DFT results

crystal	space group	method	mean Bader atomic volume of lead [Å^3]	mean Bader atomic volume of vanadium [Å^3]	mean Bader atomic volume of oxygen [Å^3]
Pb2V5O12	P2/c	r2SCAN+U	20.5	8.0	14.3